SnZrO3 (P4mm) was studied in DFT-PBEsol, where its V/N equals 14.2 Å³/atom.